{"formula": "Be2Cd2HgS5", "sg": "R3m, #160", "xc": "PBEsol", "calculated direct band gap [eV]": 0.964}
{"formula": "Co3Fe2Mn", "sg": "P4/mmm, #123", "case": "+2.4% biaxial strain parallel to (110), zero out-of-plane strain", "xc": "HISS", "electronic DOS in a window of about ±0.2 eV centered on the Fermi energy [states/eV per atom]": 0.242, "spin polarization near the Fermi level [%]": -24.09, "maximum local spin moment [μB]": 3.965, "energy difference ΔE with respect to the unstrained lattice [meV atom⁻¹]": 11.98, "average in-plane stress (σxx + σyy)/2 (tensile > 0) [GPa]": 6.568}
{"formula": "AlMoRh", "sg": "Imm2, #44", "case": "at the lattice parameters of MoRhCu", "xc": "r2SCAN", "electronic DOS in a window of about ±0.2 eV centered on the Fermi energy [states/eV per atom]": 0.594, "average Fermi velocity [10⁵ m/s]": 4.230, "ħω_p (directional average) [eV]": 5.068, "direction-averaged ρλ [10⁻¹⁶ Ω m²]": 9.676}
{"formula": "ordered CdS0.25Se0.5Te0.25", "sg": "I-42m, #121", "xc": "HSE06", "calculated band gap [eV]": 1.52}
{"formula": "MoSe3TeZr", "sg": "P3m1, #156", "case": "+3% [1-100]/[0001] shear strain", "xc": "LDA", "electronic DOS in a window of about ±0.2 eV centered on the Fermi energy [states/eV per atom]": 0.353}
{"formula": "Au2BLaZn2", "sg": "P4/mmm, #123", "case": "at the lattice parameters of LaRh2Zn2B", "xc": "r2SCAN", "electronic DOS in a window of about ±0.2 eV centered on the Fermi energy [states/eV per atom]": 0.506, "ħω_p (directional average) [eV]": 4.085, "in-plane Drude plasma frequency [eV]": 4.665, "c-axis Drude plasma frequency [eV]": 2.555, "direction-averaged ρλ [10⁻¹⁶ Ω m²]": 15.92, "product of resistivity and electron mean free path in the ab plane [10⁻¹⁶ Ω m²]": 12.91}
{"formula": "Fe5Hf", "sg": "F-43m, #216", "case": "at 7.5 gigapascals", "xc": "r2SCAN", "softest optical mode frequency at q = 0 (negative if unstable) [cm^-1]": 174.2}
{"formula": "Zr2LiS4", "sg": "P2/m", "xc": "PBEsol", "theoretical density [g/cm³]": 3.826, "mean distance to the closest neighbouring atom [Å]": 2.566, "unit-cell parameter a [Å]": 6.162, "lattice constant b [Å]": 3.563, "cell parameter along the c axis [Å]": 6.279, "lattice parameter β (conventional cell) [°]": 90.24}
{"formula": "BaO6Pb2Zr", "sg": "P4mm, #99", "xc": "r2SCAN", "softest optical mode frequency at q = 0 (negative if unstable) [cm^-1]": -101.1}
{"formula": "GdSc4", "sg": "I4/mmm", "xc": "MACE-MPA-0 (machine-learned potential)", "remark": "not the ground state", "volume [Å3/atom]": 26.2}
{"formula": "As4B2Ga3Sb", "sg": "R3m, #160", "xc": "PET-OMat-S+D3(BJ) (machine-learned potential)", "elastic modulus C44 [GPa]": 42.45, "Voigt-Reuss-Hill Poisson ratio ν_VRH": 0.254, "Vickers hardness (empirical model) [GPa]": 7.231, "polycrystalline P-wave velocity [km/s]": 5.180, "polycrystalline transverse sound velocity [km/s]": 2.974, "Debye temperature (elastic) [K]": 362.3}
{"formula": "RbPdH3", "sg": "P63/mmc", "xc": "HSE06", "softest optical mode frequency at q = 0 (negative if unstable) [cm^-1]": -956.2}